When free holes in Na$_2$PtC$_2$ (P$\bar{3}$m1, No. 164) is calculated with HSE06 with spin–orbit coupling, the highest power factor over relaxation time (300 K) is 46 ×10¹⁰ W/(m K² s), the highest power factor over relaxation time (600 K) is 98 ×10¹⁰ W/(m K² s) and the highest power factor over relaxation time (900 K) is 130 ×10¹⁰ W/(m K² s).

We ran HSE06 with spin–orbit coupling on free holes in CaTiGeO$_5$ (C2/c, No. 15) and found that its highest power factor over relaxation time (300 K) is 24 ×10¹⁰ W/(m K² s), its highest power factor over relaxation time (600 K) is 39 ×10¹⁰ W/(m K² s) and its highest power factor over relaxation time (900 K) is 42 ×10¹⁰ W/(m K² s).